r2SCAN+U gives PdCuLa₂O₆ (No. 14) a Cu quadrupolar coupling constant C_Q (absolute value) of 105 MHz and a highest Cu NQR frequency of 52.7 MHz.

r2SCAN+U predicts that Ta₄MnBa₃O₁₅ (No. 127) has a Ta quadrupolar coupling constant C_Q (absolute value) of 475 MHz and a highest Ta NQR frequency of 99.1 MHz.

r2SCAN gives CuNa₂KO₂ (No. 107) a Na quadrupolar coupling constant C_Q (absolute value) of 5.38 MHz, a highest Na NQR frequency of 3.00 MHz, a main component V_zz of the EFG tensor at Cu of -10.7 ×10²¹ V/m², a (V_xx − V_yy)/V_zz at the Cu site of 0.00, a Cu quadrupolar coupling constant C_Q (absolute value) of 57.0 MHz and a highest Cu NQR frequency of 28.5 MHz.

r2SCAN+rVV10 predicts that BiYbSr₂Na₃As₂ (No. 38) has a Bi quadrupolar coupling constant C_Q (absolute value) of 336 MHz, a highest Bi NQR frequency of 55.9 MHz, a main component V_zz of the EFG tensor at As of 1.26 ×10²¹ V/m², a (V_xx − V_yy)/V_zz at the As site of 0.55, an As quadrupolar coupling constant C_Q (absolute value) of 9.49 MHz and a highest As NQR frequency of 4.98 MHz.

r2SCAN predicts that RhNiLaSbAs (No. 129) has a Ni quadrupolar coupling constant C_Q (absolute value) of 0.802 MHz, a highest Ni NQR frequency of 0.401 MHz, a main component V_zz of the EFG tensor at Rh of -4.24 ×10²¹ V/m², a (V_xx − V_yy)/V_zz at the Rh site of 0.00, a main component V_zz of the EFG tensor at Sb of -0.38 ×10²¹ V/m² and a (V_xx − V_yy)/V_zz at the Sb site of 0.00.

r2SCAN+rVV10 gives InHgNaCl₆ (No. 163) an In quadrupolar coupling constant C_Q (absolute value) of 3.86 MHz, a highest In NQR frequency of 0.644 MHz, a main component V_zz of the EFG tensor at Cl of -11.7 ×10²¹ V/m², a (V_xx − V_yy)/V_zz at the Cl site of 0.46, a Cl quadrupolar coupling constant C_Q (absolute value) of 23.2 MHz and a highest Cl NQR frequency of 12.0 MHz.

r2SCAN gives Ba2ZnIn7 (P-4m2) a Zn quadrupolar coupling constant C_Q (absolute value) of 10.5 MHz and a highest Zn NQR frequency of 3.15 MHz.

r2SCAN predicts that AgNiLaP₂ (No. 129) has a Ni quadrupolar coupling constant C_Q (absolute value) of 5.30 MHz, a highest Ni NQR frequency of 2.65 MHz, a main component V_zz of the EFG tensor at Ag of -0.91 ×10²¹ V/m² and a (V_xx − V_yy)/V_zz at the Ag site of 0.00.

r2SCAN+rVV10 gives SrRb₂I₂Cl₂ (No. 139) a Sr quadrupolar coupling constant C_Q (absolute value) of 24.8 MHz, a highest Sr NQR frequency of 4.13 MHz, a main component V_zz of the EFG tensor at I of 2.72 ×10²¹ V/m², a (V_xx − V_yy)/V_zz at the I site of 0.00, an I quadrupolar coupling constant C_Q (absolute value) of 45.2 MHz and a highest I NQR frequency of 13.6 MHz.

r2SCAN predicts that ZnAu₆Sr (No. 123) has a Zn quadrupolar coupling constant C_Q (absolute value) of 7.43 MHz and a highest Zn NQR frequency of 2.23 MHz.

r2SCAN+rVV10 gives BiCs₃O₃ (No. 198) an O quadrupolar coupling constant C_Q (absolute value) of 5.46 MHz and a highest O NQR frequency of 1.63 MHz.

r2SCAN predicts that Al₃Sr₃Ge₂SbO₁₄ (No. 150) has an Al quadrupolar coupling constant C_Q (absolute value) of 8.13 MHz, a highest Al NQR frequency of 2.44 MHz, a main component V_zz of the EFG tensor at Ge of -5.94 ×10²¹ V/m², a (V_xx − V_yy)/V_zz at the Ge site of 0.00, a Ge quadrupolar coupling constant C_Q (absolute value) of 28.1 MHz and a highest Ge NQR frequency of 4.69 MHz.

r2SCAN+rVV10 gives ordered Ta₀.₅Nb₀.₅Se₂ (No. 187) a Nb quadrupolar coupling constant C_Q (absolute value) of 61.5 MHz and a highest Nb NQR frequency of 10.3 MHz.

r2SCAN gives VBeRbO₄ (No. 33) a Be quadrupolar coupling constant C_Q (absolute value) of 0.088 MHz, a highest Be NQR frequency of 0.047 MHz, a main component V_zz of the EFG tensor at V of 0.63 ×10²¹ V/m², a (V_xx − V_yy)/V_zz at the V site of 0.97, a V quadrupolar coupling constant C_Q (absolute value) of 0.797 MHz and a highest V NQR frequency of 0.154 MHz.

r2SCAN+rVV10 gives La₂GeI₂ (No. 164) a Ge quadrupolar coupling constant C_Q (absolute value) of 1.45 MHz, a highest Ge NQR frequency of 0.241 MHz, a main component V_zz of the EFG tensor at I of 0.151 ×10²¹ V/m², a (V_xx − V_yy)/V_zz at the I site of 0.00, an I quadrupolar coupling constant C_Q (absolute value) of 2.52 MHz and a highest I NQR frequency of 0.755 MHz.

r2SCAN predicts that CaLa2YCo (P4/mmm) has a Co quadrupolar coupling constant C_Q (absolute value) of 79.3 MHz and a highest Co NQR frequency of 17.0 MHz.

r2SCAN predicts that K8ZnTl10 (P4/nnc) has a Zn quadrupolar coupling constant C_Q (absolute value) of 0.017 MHz and a highest Zn NQR frequency of 0.005 MHz.

r2SCAN predicts that GaNi₆Zr₂ (No. 164) has a Ni quadrupolar coupling constant C_Q (absolute value) of 10.0 MHz, a highest Ni NQR frequency of 5.51 MHz, a main component V_zz of the EFG tensor at Ga of -5.18 ×10²¹ V/m², a (V_xx − V_yy)/V_zz at the Ga site of 0.00, a Ga quadrupolar coupling constant C_Q (absolute value) of 21.4 MHz and a highest Ga NQR frequency of 10.7 MHz.

r2SCAN+rVV10 gives Rb₂CsAsBr₆ (No. 14) a Rb quadrupolar coupling constant C_Q (absolute value) of 9.47 MHz, a highest Rb NQR frequency of 4.91 MHz, a main component V_zz of the EFG tensor at As of -1.58 ×10²¹ V/m², a (V_xx − V_yy)/V_zz at the As site of 0.54, an As quadrupolar coupling constant C_Q (absolute value) of 11.9 MHz and a highest As NQR frequency of 6.21 MHz.

r2SCAN+rVV10 predicts that YFrS₂ (No. 166) has a S quadrupolar coupling constant C_Q (absolute value) of 0.404 MHz and a highest S NQR frequency of 0.202 MHz.

r2SCAN gives Ga₂Mg₂Sr₂Ba (No. 166) a Sr quadrupolar coupling constant C_Q (absolute value) of 25.2 MHz, a highest Sr NQR frequency of 4.20 MHz, a main component V_zz of the EFG tensor at Mg of 2.74 ×10²¹ V/m², a (V_xx − V_yy)/V_zz at the Mg site of 0.00, a Mg quadrupolar coupling constant C_Q (absolute value) of 13.2 MHz and a highest Mg NQR frequency of 3.95 MHz.

r2SCAN predicts that ZnCrY₂As₂O₂ (No. 115) has an As quadrupolar coupling constant C_Q (absolute value) of 43.9 MHz and a highest As NQR frequency of 22.0 MHz.

r2SCAN predicts that ScBiO₄ (No. 65) has a Sc quadrupolar coupling constant C_Q (absolute value) of 14.8 MHz and a highest Sc NQR frequency of 3.16 MHz.

r2SCAN gives potassium scandium molybdate (KScMo₂O₈) (No. 164) a Sc quadrupolar coupling constant C_Q (absolute value) of 6.51 MHz, a highest Sc NQR frequency of 1.40 MHz, a main component V_zz of the EFG tensor at Mo of 1.82 ×10²¹ V/m², a (V_xx − V_yy)/V_zz at the Mo site of 0.00, a Mo quadrupolar coupling constant C_Q (absolute value) of 0.968 MHz and a highest Mo NQR frequency of 0.290 MHz.